First-principles data

H_i in amorphous InGaZnO₄ with a low mass density of 5.24 g/cm³ (168-atom supercell, sample 2) was studied in DFT-r2SCAN (remark: a learned potential made the glass; the activation energy is too high, to judge by measurements), where its percolation threshold energy for long-range hopping above the most stable site, charge state +1 equals 1.14 eV.